[PBEsol] monoclinic HfZrO₄ (Pc): a-axis lattice constant = 5.109 Å, lattice parameter b = 5.195 Å, c-axis length = 5.274 Å, calculated density = 8.030 g/cc, mean nearest-neighbor separation = 2.078 Å, conventional-cell β = 99.60 deg
[r²SCAN] monoclinic Ni₅Ge₂Si₃ (C2/m): formation energy per atom = -0.18 eV per atom
[PBEsol] orthorhombic Zr₂NbO₆ (Immm): calculated density = 6.467 g/cc, mean nearest-neighbor separation = 2.161 Å, a-axis lattice constant = 3.562 Å, lattice parameter b = 5.008 Å, c-axis length = 10.69 Å, Nb-site bond length averaged over the 8 nearest neighbours = 2.154 Å
[Stillinger-Weber (force field)] trigonal Zn₃SSeTe (P3m1): frequency of the lowest Γ-point optical mode (negative values denote imaginary frequencies) = 65.07 cm^-1
[LDA] hexagonal CoCu (P6̄m2), (112̄0) biaxial strain, ε = -2.4%: DOS near EF (about ±0.2 eV) = 1.191 states/eV per atom, average vF = 2.749 10⁵ m/s, spin polarization around the Fermi energy = -65.30 %, largest single-site spin moment (m_max) = 1.404 μ_B
[PBEsol] hexagonal GaNbC₂ (P6₃mc), in the GaVC₂ lattice (remark: without LO-TO splitting): highest optical phonon frequency at Γ = 814 cm^-1
[PBE] PtNi3Si4 (Pm), -1.5% uniaxial strain along [010]: longest Pt–neighbour distance in the first coordination sphere = 2.799 Å, mean transverse strain ε_trans = 0.631 %
[rev-vdW-DF2] matlockite-type BiOBr, uniaxial [100] strain of +1.5%, laterally clamped: electron band mass = 0.39 m₀